First-principles data

compound  case  functional  remark  Gibbs free energy of reaction at 25 °C [kJ/mol]
the aqueous reaction H2O2 + GaCl2(PH2)(H2O) → H2O + GaCl2(OPH2)(H2O)  undissociated molecules at 1 mol/L in pure water, no explicit solvent  ωB97M-V/C-PCM//B3LYP-D4  checked against only a few measurements  -324.9
aqueous reaction H3PO4 + Ga(OH)2(OGaF(OH)(H2O))(H2O) → P(O)(OH)2(OGaF(OH)(H2O)) + Ga(OH)3(H2O)  un-ionized molecules at 1 M in pure water, without explicit solvation  DLPNO-CCSD(T)/CBS//B3LYP-D4 plus ωB97M-V/SMD solvation  checked against only a few measurements  -0.5
the aqueous reaction HF + H8F2O5Si5 (SMILES F[Si]1(F)O[SiH2]O[SiH2]O[SiH2]O[SiH2]O1) → SiF3(OSiH2OSiH2OSiH2OSiH2OH)  undissociated molecules at 1 mol/L in pure water, no explicit solvent  r²SCAN-D4/SMD//B3LYP-D4  checked against only a few measurements; the continuum hydrates HF too weakly  0.6
process SiHF₂(SiH₃) + H₂O → SiF₂(OH)(SiH₃) + H₂ in the aqueous phase  un-ionized molecules at 1 M in pure water, without explicit solvation  LC-ωPBE-D3(BJ)/SMD//B3LYP-D4  checked against only a few measurements  -93.2
process H₂O + Ge(SiH₃)(OSiH₃)₃ → Ge(OH)(OSiH₃)₃ + SiH₄ in the aqueous phase  un-ionized molecules at 1 M in pure water, without explicit solvation  LC-ωPBE-D3(BJ)/SMD//B3LYP-D4  checked against only a few measurements  -16.3
process H₂O + Ge(OH)₃(GeH₃) → GeH₄ + Ge(OH)₄ in the aqueous phase  un-ionized molecules at 1 M in pure water, without explicit solvation  LC-ωPBE-D3(BJ)/SMD//B3LYP-D4  checked against only a few measurements  -8.6
reaction producing Ga(OH)₃(H₂O) plus Zn(OH)₂(H₂O)₂ from Zn(OH)(OGa(OH)₂(H₂O))(H₂O)₂ and H₂O in aqueous medium  un-ionized molecules at 1 M in pure water, without explicit solvation  LC-ωPBE-D3(BJ)/SMD//B3LYP-D4  checked against only a few measurements  67.1
CH₃COOH + Ta(O)(OH)₂(OTa(O)(OH)₂) → Ta(O)(OH)₂(OC(O)(CH₃)) + Ta(O)(OH)₃ (aqueous phase)  un-ionized molecules at 1 M in pure water, without explicit solvation  r²SCAN-D4/SMD//B3LYP-D4  checked against only a few measurements  27.5
reaction H₂O + Si(OH)₃(OB(OH)₂) → B(OH)₃ + Si(OH)₄ in aqueous solution  un-ionized molecules at 1 M in pure water, without explicit solvation  r²SCAN-D4/SMD//B3LYP-D4  checked against only a few measurements  -11.2
the aqueous reaction HF + Si(NH2)3(NHSi(OH)3) → SiF(NH2)3 + Si(OH)3(NH2)  undissociated molecules at 1 mol/L in pure water, no explicit solvent  LC-ωPBE-D3(BJ)/SMD//B3LYP-D4  checked against only a few measurements; the continuum hydrates HF too weakly  -79.8
process Cl₂ + GeH₂(GeH₃)₂ → HCl + GeHCl(GeH₃)₂ in the aqueous phase  un-ionized molecules at 1 M in pure water, without explicit solvation  PBE0-D3(BJ)/SMD//B3LYP-D4  checked against only a few measurements  -260.4
process HCl + In(OH)₂(PH₂)(H₂O) → PH₃ + InCl(OH)₂(H₂O) in the aqueous phase  un-ionized molecules at 1 M in pure water, without explicit solvation  ωB97M-V/C-PCM//B3LYP-D4  checked against only a few measurements  -64.1